Simulation summary

r2SCAN + a Boltzmann size-effect model gives MoPt2-type WPt2 (J ∥ [010] on (100), single crystal, Fuchs-Sondheimer-type diffuse surfaces with p = 0) (remark: not checked against measurements; its bulk resistivity comes from a calculation that missed its lab check) a thin-film resistivity at 295 K (5 nm thick) of 37.0 μΩ cm, a thin-film resistivity at 295 K (10 nm thick) of 28.7 μΩ cm and a thin-film resistivity at 295 K (20 nm thick) of 24.5 μΩ cm.
r2SCAN + a Boltzmann size-effect model gives orthorhombic CaAu2 in #74 (J ∥ [1-11] on (110), single crystal, Fuchs-Sondheimer-type diffuse surfaces with p = 0) (remark: not checked against measurements; its bulk resistivity comes from a calculation that missed its lab check) a thin-film resistivity at 295 K (5 nm thick) of 34.2 μΩ cm, a thin-film resistivity at 295 K (10 nm thick) of 24.1 μΩ cm and a thin-film resistivity at 295 K (20 nm thick) of 18.8 μΩ cm.
r2SCAN + a Boltzmann size-effect model predicts that orthorhombic CaNiIn4 in #63 (J ∥ [100] on (001), single crystal, Fuchs-Sondheimer-type diffuse surfaces with p = 0) (remark: not checked against measurements; its bulk resistivity comes from a calculation that missed its lab check) has a thin-film resistivity at 295 K (5 nm thick) of 23.0 μΩ cm, a thin-film resistivity at 295 K (10 nm thick) of 16.5 μΩ cm and a thin-film resistivity at 295 K (20 nm thick) of 12.9 μΩ cm.
r2SCAN + a Boltzmann size-effect model predicts that orthorhombic Pd3Be in #63 (J ∥ [001] on (100), single crystal, Fuchs-Sondheimer-type diffuse surfaces with p = 0) (remark: not checked against measurements; its bulk resistivity comes from a calculation that missed its lab check) has a thin-film resistivity at 295 K (5 nm thick) of 27.9 μΩ cm, a thin-film resistivity at 295 K (10 nm thick) of 17.7 μΩ cm and a thin-film resistivity at 295 K (20 nm thick) of 12.4 μΩ cm.